Simulation summary

Crystal; Symmetry; System; Theory; Remark; E_f [eV]
ZrNbCAs; P-3m1, no. 164; point defect V_{As}⁰, 32-atom host supercell, chemical potentials taken from the elemental phases; PBEsol; -; 3.0
PtAg₁₅; P-6m2, no. 187; point defect V_{Ag}⁰ (site 1 of 5), 32-atom supercell, Ag-rich conditions; HSE06; doubtful: it includes the strain energy of another functional's geometry; 0.6
RuRh₅Pd₂; I4/mmm, no. 139; point defect V_{Pd}⁰, 32-atom host supercell, chemical potentials taken from the elemental phases; r²SCAN; -; 1.6
MgCd₄Zn₂Te₇; Imm2, no. 44; point defect Mg_{Zn}⁰ (site 1 of 2), 28-atom host supercell, chemical potentials taken from the elemental phases; HSE06; -; -0.9